compound	case	functional	remark	result
(110) face of bare molybdenum	ordered monolayer of the thiol C12H10S (R-SH → RS* + ½ H2, R = biphenyl-4-yl), coverage 3.58 molecules nm⁻², 1 per surface cell	r²SCAN+rVV10 on rev-vdW-DF2 geometries	not checked against measurements	SAM formation energy per molecule vs the unfunctionalized surface and gas-phase precursor (negative if exothermic) -3.42 eV; bare-surface work function Φ0 4.76 eV
(100) face of bare copper	ordered monolayer of the phosphonic acid C11H25O3P (R-PO(OH)2 → RPO3H* + ½ H2, R = undecyl), coverage 5.26 molecules nm⁻², 2 per surface cell	rev-vdW-DF2	not checked against measurements; a proton has passed between the heads, so the equation gives their average form	SAM formation energy per molecule vs the unfunctionalized surface and gas-phase precursor (negative if exothermic) -2.55 eV; grafting energy per unit area from the vapour onto the ungrafted surface (negative = favourable) -13.4 eV/nm²
bare (111)-oriented Cu2O surface	ordered monolayer of the phosphonic acid C12H24F3O3P (R-PO(OH)2 → RPO3H* + H*, R = 12,12,12-trifluorododecyl, H* on a surface anion), coverage 3.23 molecules nm⁻², 1 per surface cell	rev-vdW-DF2	not checked against measurements; a non-stoichiometric surface may be more stable; includes a rearrangement of the surface	SAM formation energy per molecule vs the unfunctionalized surface and gas-phase precursor (negative if exothermic) -3.13 eV; grafting energy per unit area from the vapour onto the ungrafted surface (negative = favourable) -10.1 eV/nm²
bare (-111) surface of the monoclinic polymorph of HfO2	ordered monolayer of the thiol C7H8S (R-SH → RS* + H*, R = benzyl, H* on a surface anion), coverage 4.58 molecules nm⁻², 2 per surface cell	BEEF-vdW on rev-vdW-DF2 geometries	not checked against measurements; protons moved, so the layer isn't quite the equation's product	SAM formation energy per molecule vs the unfunctionalized surface and gas-phase precursor (negative if exothermic) -1.01 eV
α-cristobalite SiO2(101) with 4.9 single silanols per nm²	ordered monolayer of the aminosilane C10H16F9NSi (O-H* + R-SiMe2(NMe2) → O-SiMe2R* + HNMe2, R = 1H,1H,2H,2H-perfluorohexyl), 2.45 molecules per nm², 2 per cell	BEEF-vdW on rev-vdW-DF2 geometries	not checked against measurements	SAM formation energy per molecule vs the unfunctionalized surface and gas-phase precursor (negative if exothermic) -1.19 eV
(0001) face of bare cobalt	ordered monolayer of the alcohol C8H18O (R-OH → RO* + ½ H2, R = octyl), coverage 5.44 molecules nm⁻², 2 per surface cell	rev-vdW-DF2	not checked against measurements	SAM formation energy per molecule vs the unfunctionalized surface and gas-phase precursor (negative if exothermic) -1.22 eV; grafting energy per unit area from the vapour onto the ungrafted surface (negative = favourable) -6.6 eV/nm²; bare-surface work function Φ0 5.23 eV
bare Ru(0001)	ordered monolayer of the alkyne C6H10 (R-C≡CH → RCC* + ½ H2, R = butyl), 4.54 molecules per nm², 2 per cell	optB88-vdW on rev-vdW-DF2 geometries	not checked against measurements	SAM formation energy per molecule vs the unfunctionalized surface and gas-phase precursor (negative if exothermic) -2.65 eV
adsorbate-free α-Al2O3(0001)	ordered monolayer of the phosphonic acid C11H25O4P (R-PO(OH)2 → RPO3H* + H*, R = 11-hydroxyundecyl, H* on a surface anion), coverage 5.11 molecules nm⁻², 1 per surface cell	rev-vdW-DF2	not checked against measurements; protons moved, so the layer isn't quite the equation's product; includes a rearrangement of the surface	SAM formation energy per molecule vs the unfunctionalized surface and gas-phase precursor (negative if exothermic) -4.27 eV; grafting energy per unit area from the vapour onto the ungrafted surface (negative = favourable) -21.8 eV/nm²
(110) face of bare tungsten	ordered monolayer of the phosphonic acid C11H25O4P (R-PO(OH)2 → RPO3H* + ½ H2, R = 11-hydroxyundecyl), coverage 3.54 molecules nm⁻², 1 per surface cell	BEEF-vdW on rev-vdW-DF2 geometries	not checked against measurements	SAM formation energy per molecule vs the unfunctionalized surface and gas-phase precursor (negative if exothermic) -3.06 eV; bare-surface work function Φ0 5.05 eV
TiO2(101) (anatase, clean surface)	ordered monolayer of the thiol C8H18S (R-SH → RS* + H*, R = octyl, H* on a surface anion), coverage 2.58 molecules nm⁻², 1 per surface cell	BEEF-vdW on rev-vdW-DF2 geometries	not checked against measurements; protons moved, so the layer isn't quite the equation's product	SAM formation energy per molecule vs the unfunctionalized surface and gas-phase precursor (negative if exothermic) -1.08 eV
(110) face of bare tantalum	ordered monolayer of the phosphonic acid C4H11O3P (R-PO(OH)2 → RPO3H* + ½ H2, R = butyl), coverage 4.35 molecules nm⁻², 1 per surface cell	BEEF-vdW on rev-vdW-DF2 geometries	not checked against measurements	SAM formation energy per molecule vs the unfunctionalized surface and gas-phase precursor (negative if exothermic) -2.94 eV; bare-surface work function Φ0 5.01 eV
bare monoclinic WO3(001)	ordered monolayer of the sulfonic acid C6H6O3S (R-SO3H → RSO3* + H*, R = phenyl, H* on a surface anion), 3.69 molecules per nm², 2 per cell	optB88-vdW on rev-vdW-DF2 geometries	not checked against measurements; protons moved, so the layer isn't quite the equation's product	SAM formation energy per molecule vs the unfunctionalized surface and gas-phase precursor (negative if exothermic) -1.79 eV
(111) face of bare platinum	ordered monolayer of the thiol C12H26S (R-SH → RS* + ½ H2, R = dodecyl), coverage 4.28 molecules nm⁻², 2 per surface cell	BEEF-vdW on rev-vdW-DF2 geometries	not checked against measurements	SAM formation energy per molecule vs the unfunctionalized surface and gas-phase precursor (negative if exothermic) -1.85 eV; bare-surface work function Φ0 5.92 eV
bare (100)-oriented TiN surface	ordered monolayer of the thiol C11H24S (R-SH → RS* + ½ H2, R = undecyl), coverage 3.74 molecules nm⁻², 1 per surface cell	optB88-vdW on rev-vdW-DF2 geometries	not checked against measurements	SAM formation energy per molecule vs the unfunctionalized surface and gas-phase precursor (negative if exothermic) -2.43 eV
(111) face of bare gold	ordered monolayer of the thiol C8H18S (R-SH → RS* + ½ H2, R = octyl), coverage 3.92 molecules nm⁻², 2 per surface cell	BEEF-vdW on rev-vdW-DF2 geometries	not checked against measurements; without the metal adatoms that real thiolates bind; without the herringbone reconstruction	SAM formation energy per molecule vs the unfunctionalized surface and gas-phase precursor (negative if exothermic) -0.60 eV